When monoclinic MnFe₃Ni₆ (P2₁/m, #11) is calculated with r2SCAN, the avg. Bader vol. (Mn) is 10.4 Å³, the avg. Bader vol. (Fe) is 10.6 Å³ and the avg. Bader vol. (Ni) is 11.7 Å³.